First-principles data

| compound | space group | system | functional | remark | E_vac − E_F [eV] |
|---|---|---|---|---|---|
| TiMoC | - | (110)-oriented slab, about 8 Å thick, with Hf for the outermost Ti | GGA-PBEsol | - | 3.31 |
| (010)-oriented ScZr4In surface | Cmmm, no. 65 | 7.1 Å film | GGA-PBEsol | - | 3.98 |
| (110)-oriented Y5Te surface | P4/mmm, no. 123 | 8.0 Å film | r²SCAN | - | 3.02 |
| La2YRhPd2Sn3 | Amm2 | (010) surface, 13.1 Å film | HSE | - | 2.63 |
| Nb2Pt | - | (101)-oriented slab, about 12 Å thick, with Ta for the outermost Nb | GGA-PBEsol | - | 4.56 |
| Ta2WMn | - | (100)-oriented slab, about 9 Å thick ({110} on the underlying cubic axes), with Fe for the outermost Mn | HSE | - | 4.75 |
| YbPd2Si | Pnma | (010) surface, 3.4 Å film | GGA-PBEsol | - | 4.51 |
| (11-20)-oriented Mo2AlC surface | R3m, no. 160 | 9.0 Å film | DFT-LDA | - | 4.39 |
| (11-20)-oriented BaGdO2 surface | R-3m, no. 166 | 5.3 Å film | PBEsol+SOC | - | 2.44 |
| (10-10)-oriented Sc3Pd2Zn3 surface | P-62m, no. 189 | 11.9 Å film | r²SCAN | - | 3.46 |
| BaAg4Sb2 | P42/mnm | (100) surface, 4.2 Å film | WC | doubtful | 3.97 |
| CoPd | P-3m1 | (10-10) surface, 4.6 Å film | HSE | - | 4.73 |
| Ba3Pd2Ge4 | - | (110)-oriented slab, about 8 Å thick (on the ordered crystal's own axes), with Pt for the outermost Pd | r²SCAN | - | 3.16 |
| (001)-oriented GdAg2 surface | I4/mmm, no. 139 | 13.9 Å film | GGA-PBEsol | - | 4.44 |
| Sc2SiTe | R-3m | (10-10) surface, 4.5 Å film | HSE | - | 3.82 |
| (100)-oriented NiBi4 surface | P4/nbm, no. 125 | 9.7 Å film | DFT-LDA | - | 3.99 |